Simulation summary

La2Au4Zn2AlGa (space group C222), +3.6% shear strain between [100] and [010]
functional: r²SCAN
remark: doubtful: the k-mesh, or the interpolation on it, may be too coarse
shortest La–neighbor distance in the first coordination shell: 3.299 Å

rhombohedral La$_4$RhAu$_2$In (space group R-3m)
functional: r²SCAN
remark: doubtful: two programs disagree under PBEsol
shortest La–neighbor distance in the first coordination shell: 2.872 Å